Formula; Method; Semilocal IP [eV]; Semilocal EA [eV]
(001) high-temperature BaSiO₃ surface; r2SCAN; 5.52; 0.16